When PdAu (I41/amd) is calculated with r²SCAN, the ΔHf is -0.11 eV atom⁻¹.
We ran r2SCAN0 on gamma-Ca₂GeO₄ and found that its optical dielectric constant is 2.78, its min ω_opt(Γ) is 72 1/cm and its maximum zone-center phonon frequency with LO-TO splitting is 845 1/cm.